Li2O2 (dilithium peroxide) (space group P-6m2) / r2SCAN / ab-plane effective electron mass: 4.3 m_0 / electron effective mass me* along the c direction: 0.26 m_0
RbNaTlSb (space group R3m), 121Sb Mössbauer parameters / r2SCAN+rVV10 / δIS (Sb, rel. to InSb): 0.22 mm/s / eQV_zz(Sb): 2.21 mm/s / zz component of the Sb electric-field-gradient tensor in its principal axis system: -5.04 ×10²¹ V/m² / Sb quadrupolar asymmetry parameter ηQ: 0.00
Ca4MgZn (space group F-43m) / r2SCAN (remark: metallic, and in good metals electrons carry most of the heat) / K/G: 2.00 / vl: 4.45 km/s / speed of sound (transverse waves): 2.44 km/s / average elastic wave velocity vm: 2.72 km/s / Debye temp.: 251 K / κL,min: 0.50 W m-1 K-1
C6H22N4O16P4Zn4 (space group P-1) / r2SCAN+rVV10 / ⟨q_Bader⟩(N): -1.14 e / ⟨q_Bader⟩(H): 0.28 e / ⟨q_Bader⟩(Zn): 1.40 e / ⟨q_Bader⟩(C): 0.28 e / ⟨q_Bader⟩(P): 3.87 e / ⟨q_Bader⟩(O): -1.53 e